PbO2 in I4/m, -4.5% uniaxial strain along [110], other dimensions held by CHGNet 0.3.0 (machine-learned potential) -> lowest q = 0 optical phonon frequency ν_opt (minus sign if imaginary) 53.06 cm⁻¹
orthorhombic Cs₄PdPtH₄ in No. 65 by PET-OMat-S (machine-learned potential) -> formation energy -0.28 eV atom⁻¹
cubic AgCuSb in No. 216, -4.5% biaxial (001) strain at constant perpendicular cell length by BEEF-vdW -> calculated bandgap 0.00 eV
monoclinic BaCuBiTe₃ in No. 11 by HSE06 -> calculated bandgap 1.29 eV
orthorhombic Sc₃Ir₂Ni in No. 65 by MACE-MPA-0 (machine-learned potential) -> formation energy -0.86 eV atom⁻¹
tetragonal Mg₆ZnO₇ in No. 139 by PBEsol -> elastic constant C13 101.2 GPa, elastic constant C33 293.4 GPa, elastic constant C44 134.3 GPa, ν_VRH 0.212, vL (polycrystal) 8.873 km/s, polycrystalline shear wave velocity 5.364 km/s
orthorhombic MnCoPtNi in No. 47, (001) in-plane biaxial strain of -1.5% by optB86b-vdW -> atomic volume 11.9 Å³ per atom
tetragonal Zr₂Sn in No. 129 by LDA -> near-Fermi-level density of states (DOS, window half-width ≈ 0.4 eV) 0.839 states/eV per atom